Simulation summary

When BaUO4 (I41/a) is calculated with r2SCAN+rVV10, the net magnetization is 0.00 Bohr magnetons per atom.

We ran r2SCAN+rVV10 on the half-Heusler MgPtSb(111) surface and found that its surface energy is 1.08 J m⁻².

When the CaPb(BO3)2(10-14) surface (R-3) is calculated with band alignment in G0W0 (on r2SCAN's bands), the E_vac − E_VBM at the G0W0 level is 8.46 eV and the EA (G0W0, most stable surface) is 4.06 eV.

We ran r2SCAN ΔSCF with a full core hole on the H3C-Si-Si(O)-Cl dimer structure (ε = −1%) and found that its Si 2p core-level shift of the left atom is 0.17 eV and its Si 2p CLS (right atom) is 1.29 eV.